Simulation summary

| compound | symmetry | case | theory | calculated bandgap [eV] | experiment |
|---|---|---|---|---|---|
| In$_{2}$GeSiO$_{7}$ | Cm, #8 | ε$_{biax}$ = +2.4% in the (001) plane | HSE06@PBE | 4.02 | - |
| gamma-copper(I) bromide | F$\bar{4}$3m, #216 | - | GW (G0W0@PBE) | 0.96 | band gap 2.94 eV (cubic, 300 K, direct) |
| BaPbHf$_{2}$O$_{6}$ | P4/mmm, #123 | ε$_{biax}$ = -1.5% in the (001) plane | PBE | 3.42 | - |
| GeSi$_{3}$ | P2/m, #10 | - | HSE06@PBE | 0.77 | - |
| Pb$_{2}$ZrSnO$_{6}$ | R3m, #160 | - | LDA | 2.85 | - |
| In$_{2}$AlAs$_{3}$ | P3m1, #156 | - | r2SCAN0 | 1.87 | - |
| indium suboxide | Pn$\bar{3}$m, #224 | - | HSE06 | 0.00 | - |
| Bi$_{2}$FeAlO$_{6}$ | R$\bar{3}$, #148 | ε$_{biax}$ = -1% in the (0001) plane | HSE06 | 3.00 | - |
| Hf$_{4}$SnPtS$_{12}$ | - | nanosheet | HSEsol | 2.10 | - |
| Mg6SeTe5 | P3m1 | - | LDA | 1.85 | - |
| MnFeGe$_{2}$ | P6/mmm, #191 | +1% biaxial (0001) strain at constant perpendicular cell length | PBE | 0.00 | - |
| CaHfMoO6 | P312 | - | PBE | 2.70 | - |